DFT results

[Stillinger-Weber (force field)] Hg6 S5 Se1 in P3m1: V/N = 25.6 Å³ per atom
[PBEsol] Hf1 Sr1 Te6, nanosheet, biaxial strain ε∥ = +2% (remark: doubtful): work function φ = 5.21 eV